DFT results

SrZnSb2 (No. 62) | DFT (PBEsol) | formation enthalpy -0.58 eV per atom
Cs4RbCuSb2 (No. 166) | PBEsol+D3 (remark: doubtful: it includes the strain energy of another functional's geometry) | formation enthalpy -0.44 eV per atom
Zr2Ni3 (No. 64) | DFT-LDA (remark: doubtful: it includes the strain energy of another functional's geometry) | formation enthalpy -0.41 eV per atom
In5Sb3S3 (Pmm2) | TM (remark: doubtful: it includes the strain energy of another functional's geometry) | formation enthalpy -0.21 eV per atom
Fe2Ge (No. 189) | DFT (PBEsol) | formation enthalpy -0.12 eV per atom
RhPdNiAl (No. 216) | DFT (PBEsol) | formation enthalpy -0.50 eV per atom
Mg6CdZnO8 (No. 12) | MACE-MPA-0 (machine-learned potential) | formation enthalpy -2.42 eV per atom
ScAuAg (No. 123) | r2SCAN+SOC (remark: doubtful: it includes the strain energy of another functional's geometry) | formation enthalpy -0.63 eV per atom
AlInGa6Te6Se2 (No. 8) | PET-OMat-S+D3(BJ) (machine-learned potential) | formation enthalpy -0.37 eV per atom
FrKI2 (R-3m) | HSE06 hybrid DFT | formation enthalpy -1.68 eV per atom
Cu4Ge (No. 125) | HSE06 hybrid DFT | formation enthalpy 0.13 eV per atom
V2NbTa2C5 (No. 139) | optB88-vdW (remark: doubtful: it includes the strain energy of another functional's geometry) | formation enthalpy -0.64 eV per atom